wurtzite GaN [P63mc], In on Ga's site next to a vacancy of N, charge +2, spin 1/2, about Cs symmetry, nucleus: Ga with 3 N at 1.88 to 1.89 Å, 3.32 Å from the atom with the most spin, mean of 2 alike by DD-PBE0 on HSE06 geometries -> ⁶⁹Ga quadrupole coupling constant 89.8 MHz, ∫(ρ↑ − ρ↓) dV over the atom's Voronoi cell 0.116 electrons